Compound, Space group, Theory, Calculated E_gap [eV]
Rb2AuRhF6, Fm-3m, HSE06 hybrid DFT, 2.46